With r2SCAN meta-GGA, we obtain for Hf₂WO₄(PO₄)₂ (space group #60) a formation energy from the elements of -2.9 eV atom⁻¹. Calculations on Sc₂NiPd (space group #225) with r2SCAN meta-GGA yield a formation energy from the elements of -0.7 eV atom⁻¹. With r2SCAN meta-GGA, we obtain for mercury (space group #191) a formation energy from the elements of 0.0 eV atom⁻¹. Calculations on Zr2Ge (space group P-62m) with r2SCAN meta-GGA yield a formation energy from the elements of -0.8 eV atom⁻¹. Calculations on Nb₂FeAu (space group #123) with r2SCAN meta-GGA yield a formation energy from the elements of 0.0 eV atom⁻¹. Calculations on Zr₂MoAu (space group #123) with r2SCAN meta-GGA yield a formation energy from the elements of -0.4 eV atom⁻¹. Calculations on molybdenum iron boride (space group #71) with r2SCAN meta-GGA yield a formation energy from the elements of -0.4 eV atom⁻¹. With r2SCAN meta-GGA, we obtain for Ti₅Sn₂N₃ (space group #166) a formation energy from the elements of -1.3 eV atom⁻¹.